First-principles data

When the reaction Rh(CH2CHCHCH2)(Cp)* → Rh(CH2CHCHCH2)* + (Cp)* on Rh(100) is calculated with rev-vdW-DF2 (remark: it probably has a faster way to split), the stretched Rh-C bond length in the TS geometry (bond breaking) is 3.06 angstrom, the modulus of the imaginary harmonic frequency of the transition structure on a rigid slab is 73 1/cm, the net Bader charge of the adsorbate at the transition state is -0.24 e and the zero-point vibrational energy correction to the forward reaction barrier is 0.05 eV.